According to DFT-PBEsol, TiNb$_5$Ir$_2$ (P-4m2, #115) has a cell volume per atom of 16 Å³ per atom. At the MN15-L level, Ag$_3$P$_{11}$ (Cm, #8) (+2% isotropic strain within the (100) plane) shows a median energy of optical excitations of 4.558 eV. At the r2SCAN+rVV10 level, La$_2$NiVO$_6$ (R-3, #148) (remark: not the ground state; doubtful: it includes the strain energy of another functional's geometry) shows an E$_f$ of -3.1 eV per atom. At the r2SCAN+rVV10 level, AuTlCl$_4$ (C2/m, #12) (in the unit cell of AuTlBr$_4$) shows a mean NN distance of 2.473 Å and an average distance from the Cl site to its first coordination shell of 2.305 Å.